Calculated properties

Q: What does transition-state theory on optB88-vdW//r2SCAN+rVV10 give for the reaction [S]* + Hf(OtBu)4 → OtBu* + [S]Hf(OtBu)3* (Hf(OtBu)4 = tetrakis(tert-butoxo)hafnium) at a full inhibitor layer of butanethiol (bound by BuSH → C4H9* + S* + ½ H2; 2.7 per nm²) on clean (110) facet of W (1.48 nm² surface unit cell, gas-phase pressure of 10 Pa) (remark: not checked against measurements; the product can fall back, so it assumes a further step that takes 1 s; with estimated vibrations)?
A: The log10 of net reaction events per site per second at 150 °C, disregarding competing reactions is -29.6, the log10 of net reaction events per site per second at 250 °C, disregarding competing reactions is -28.1 and the log10 of net reaction events per site per second at 350 °C, disregarding competing reactions is -27.1.